DFT results

compound & case & theory & remark & avg. cation Bader charge, cation layer no. 1 from surface, avg. of both faces [e] & avg. cation Bader charge, cation layer no. 2 from surface, avg. of both faces [e] & avg. cation Bader charge, cation layer no. 3 from surface, avg. of both faces [e] & avg. cation Bader charge, cation layer no. 4 from surface, avg. of both faces [e] \\
\hline
t-ZrO$_2$ (112) slab in vacuum (P42/nmc, 8 cation layers) & indexing cell: 3.6 × 3.6 × 5.2 Å, in-plane lattice: relaxed, reference area: as cut, surfaces: bare & r2SCAN+rVV10 & not checked against measurements; the film left that phase as it relaxed, and what it became depends on the search & 2.62 & 2.66 & 2.68 & 2.67 \\